KZnCrO₄F (Pna2₁, orthorhombic) by r²SCAN => shear modulus 24 GPa, Young's modulus 62 GPa